We ran DFT-r2SCAN on In1 Y2 Zn1 [Amm2] and found that its ΔH$_f$ is -0.49 eV atom⁻¹.
When BaPd2Au4 [I4/mmm] is calculated with r²SCAN+SOC, the ΔH$_f$ is -0.42 eV atom⁻¹.
We ran DFT-HSE06 on Cu3 Nb4 [P6/mmm] (remark: doubtful: it includes the strain energy of another functional's geometry) and found that its ΔH$_f$ is 0.08 eV atom⁻¹.
We ran PBEsol+D3 on KNO2 [Amm2] and found that its ΔH$_f$ is -1.05 eV atom⁻¹. Experimentally, KNO2 (rhombic) has a formation enthalpy of -88.39 kcal/mol (298 K).
We ran DFT-r2SCAN on Ag1 C1 Ru1 Y2 [P4/mmm] and found that its ΔH$_f$ is -0.48 eV atom⁻¹.
We ran PET-OMat-S (machine-learned potential) on La2PtPdP2 [P-6m2] and found that its ΔH$_f$ is -1.36 eV atom⁻¹.
We ran DFT-PBEsol on Ba1 Cu1 Sb1 Sn1 [Cmcm] and found that its ΔH$_f$ is -0.55 eV atom⁻¹.
We ran PET-OMat-S (machine-learned potential) on Nb4Co5Ir3 [P2/m] and found that its ΔH$_f$ is -0.25 eV atom⁻¹.
We ran MACE-MPA-0+D3(BJ) (machine-learned potential) on chalcopyrite copper aluminum sulfide and found that its ΔH$_f$ is -0.88 eV atom⁻¹.
We ran DFT-r2SCAN on Al1 Ga2 P3 [Cmc2$_1$] and found that its ΔH$_f$ is -0.59 eV atom⁻¹.
When CuAlTe2 [P-4m2] is calculated with PBEsol+D3, the ΔH$_f$ is -0.26 eV atom⁻¹.
We ran OFR2 on Lu1 O2 Sc1 Y6 [Fm$\bar{3}$m] and found that its ΔH$_f$ is -1.15 eV atom⁻¹.
When Ba1 Pd2 Sn1 [R$\bar{3}$m] is calculated with AM05, the ΔH$_f$ is -0.69 eV atom⁻¹.
When Al2 Cu1 Rh1 [P4/mmm] is calculated with DFT (LDA), the ΔH$_f$ is -0.66 eV atom⁻¹.
When Au2 In5 Sn3 [P1] is calculated with PET-OMat-S (machine-learned potential), the ΔH$_f$ is -0.12 eV atom⁻¹.
We ran DFT-r2SCAN on As1 Cu1 Pd1 Se1 [P4/nmm] and found that its ΔH$_f$ is -0.09 eV atom⁻¹.